Computed values

Q: What does r2SCAN meta-GGA give for YbGaAl (space group P6_3/mmc)?
A: The E_f is -0.54 eV per atom.

Task: estimate the r²SCAN+rVV10 result for K2LiRhBr6 (space group P-3m1).
Answer: magnetization M 0.00 μ_B/atom